Computed values

InAlP$_2$ (Pmc2$_1$) | HSE | calculated VBM–CBM gap 2.21 eV [expt.: Al0.5In0.5P (alloy, F-43m): smallest direct gap 2.61 eV (film, 6e+17 carriers per cm³, p-type cladding layer in laser structure, photoreflectance)]
BiGeTe$_3$ (Cmc2$_1$) | optB86b-vdW | calculated VBM–CBM gap 0.23 eV
SiC (Pa$\bar{3}$) | HSE | calculated VBM–CBM gap 2.19 eV [expt.: SiC (α, P63mc): band gap 3.0 eV (300 K, indirect)]
GeSi$_9$ (R$\bar{3}$m) | HSE06+D3 | calculated VBM–CBM gap 0.77 eV
Bi$_2$Mo$_3$O$_{12}$ (P$\bar{4}$) | HSE | calculated VBM–CBM gap 3.74 eV [expt.: Bi2Mo3O12 (P21/c): band gap 2.88 eV]
Rb$_2$Cr$_2$O$_7$ (C2/c) | r²SCAN | calculated VBM–CBM gap 3.10 eV
rhombohedral alite (Ca$_3$SiO$_5$) | HSE | calculated VBM–CBM gap 4.82 eV
Ir$_2$Be$_2$Zn (P4/mbm) | r²SCAN | calculated VBM–CBM gap 0.00 eV